First-principles data

At the RPBE on r²SCAN geometries level, a K atom occupying a Co lattice site (K(Co)) in cobalt disilicide (Fm-3m, cubic) (rich limits from the elemental reference phases or the onset of spontaneous vacancy formation, neglecting secondary compound phases) (remark: not checked against measurements) shows a dissolution energy of K from bulk K (Co-rich) of 6.68 eV and a dissolution energy of K from bulk K (Si-rich) of 5.44 eV. According to r2SCAN, palladium interstitial in amorphous Ta50C25N25 (relaxation started from the biggest holes in the network, averaged over sites) (remark: not checked against measurements; a learned potential made the glass; the glass settled further at some sites) has a heat of solution relative to bulk Pd of 0.45 eV. According to PBEsol on r²SCAN geometries, a Ga atom occupying a vanadium lattice site (Ga(V)) in vanadium aluminum carbide (P63/mmc, hexagonal) (remark: not checked against measurements) has a dissolution energy of Ga with elemental bulk Ga and V as reference states of 2.88 eV. According to r2SCAN, a Be atom occupying a C lattice site (Be(C)) in Ti2CN (I41/amd, tetragonal) (alloy with ordered site occupancies) (remark: not checked against measurements) has a defect formation energy of dissolved Be, carbon chemical potential from diamond, Be from its bulk of 3.44 eV. According to r2SCAN, a Pt atom occupying a N lattice site (Pt(N)) in Ta4N5 (I4/m, tetragonal) (energetically preferred site among the inequivalent ones) (remark: not checked against measurements) has a heat of solution of platinum (references: bulk Pt, N2) of 3.91 eV. At the DD-PBE0 on r²SCAN geometries level, germanium interstitial in amorphous TiO2 (charge state q = +4, electron chemical potential at midgap, average over the cells' most stable sites) (remark: not checked against measurements; a learned potential made the glass) shows an E_sol (ref. free Ge atom) of -7.18 eV. According to RPBE on r²SCAN geometries, an Ag atom occupying a Mo lattice site (Ag(Mo)) in trimolybdenum silicide (Pm-3n, cubic) (rich limits from the elemental reference phases or the onset of spontaneous vacancy formation, neglecting secondary compound phases) (remark: not checked against measurements) has a dissolution energy of Ag from bulk Ag (Mo-rich) of 3.01 eV and a dissolution energy of Ag from bulk Ag (Si-rich) of 2.60 eV. According to RPBE on r²SCAN geometries, a Cr atom occupying a Si lattice site (Cr(Si)) in molybdenum disilicide (I4/mmm, tetragonal) (remark: not checked against measurements; may not be converged with the cell's size) has a dissolution energy of Cr with elemental bulk Cr and Si as reference states of 2.25 eV. At the RPBE on r²SCAN geometries level, a Mn atom occupying an Al lattice site (Mn(Al)) in niobium trialuminide (I4/mmm, tetragonal) (lowest of the nonequivalent sites, elemental-reference or zero-vacancy-energy bounds for the rich limits, equilibrium with other compounds disregarded) (remark: not checked against measurements) shows a dissolution energy of Mn from bulk Mn (Nb-rich) of 0.28 eV and a dissolution energy of Mn from bulk Mn (Al-rich) of 0.83 eV. According to r2SCAN, interstitial Pd in RhSi (Pnma) (remark: not checked against measurements; it pushes an atom of Rh off its site) has a dissolution energy of Pd, referenced to bulk Pd of 2.89 eV. At the PBEsol on r²SCAN geometries level, W on Si's site in TiSi (Pnma) (remark: not checked against measurements) shows a dissolution energy of W with elemental bulk W and Si as reference states of 3.40 eV. At the r2SCAN level, Cl trapped at a vacancy of N in TaN (P-6m2) (Cl next to 6 Ta and 8 N, including the vacancy's formation, Cl taken from HCl with release of H2, removed N referred to the pure element) (remark: not checked against measurements) shows a solution energy without ZPE correction of 6.68 eV and a ZPE-corrected solution energy of 6.71 eV.